DFT results

When AlAuTi (P6̄2m) is calculated with DFT-PBEsol, the lowest q = 0 optical phonon frequency ν_opt (minus sign if imaginary) is 66.58 cm-1.

We ran DFT-HSE06 on MgLa2Zn3Al4 (P-4m2) and found that its lowest q = 0 optical phonon frequency ν_opt (minus sign if imaginary) is 77.27 cm-1.

We ran DFT-HSE06 on SnTaBa₂O₆ (P4/mmm) (-1.5% axial strain in the [110] direction) and found that its lowest q = 0 optical phonon frequency ν_opt (minus sign if imaginary) is 75.07 cm-1.

We ran DFT-PBEsol on Au₂Ag₂Sr (I4/mmm) and found that its lowest q = 0 optical phonon frequency ν_opt (minus sign if imaginary) is 65.40 cm-1, its phonon contribution to the basal-plane electrical resistivity at 300 K is 16.80 micro-ohm cm, its ρph(300 K) along c is 8.389 micro-ohm cm, its electron-phonon coupling constant λ is 0.299 and its mean free path le of conduction electrons at 300 K is 14.40 nm.

We ran HSE06+D3(BJ) on Al₂Ge₄O₁₁ (P1̄) and found that its lowest q = 0 optical phonon frequency ν_opt (minus sign if imaginary) is 66.18 cm-1.

We ran DFT-r2SCAN on SrMg2P2O8 (P-3) and found that its lowest q = 0 optical phonon frequency ν_opt (minus sign if imaginary) is 79.05 cm-1, its mean electronic dielectric constant ε∞ is 2.354, its static refractive index n(0) averaged over directions is 1.534 and its refractive index difference ne − no is 0.003.

When NaAgF6 (R-3) is calculated with DFT-r2SCAN, the lowest q = 0 optical phonon frequency ν_opt (minus sign if imaginary) is 93.17 cm-1, the mean electronic dielectric constant ε∞ is 2.717 and the static refractive index n(0) averaged over directions is 1.648.

We ran DFT-PBEsol on Pt₅Ta (C2/m) ((001)-plane biaxial strain: -3%) and found that its lowest q = 0 optical phonon frequency ν_opt (minus sign if imaginary) is 108.1 cm-1.

When ordered Nb₀.₂₅Ta₀.₇₅ (Immm) (under 8 GPa) is calculated with PET-OMAD-S (machine-learned potential), the lowest q = 0 optical phonon frequency ν_opt (minus sign if imaginary) is 88.63 cm-1.

We ran DFT-PBEsol on ordered In₀.₅GaAl₀.₅NAs (Cm) and found that its lowest q = 0 optical phonon frequency ν_opt (minus sign if imaginary) is 48.02 cm-1.

When Ga₂SeTe₂ (Imm2) (under 8 GPa) is calculated with DFT-PBEsol, the lowest q = 0 optical phonon frequency ν_opt (minus sign if imaginary) is 50.94 cm-1.

We ran PET-OMat-S (machine-learned potential) on YCd2 (P6/mmm) and found that its lowest q = 0 optical phonon frequency ν_opt (minus sign if imaginary) is 66.13 cm-1.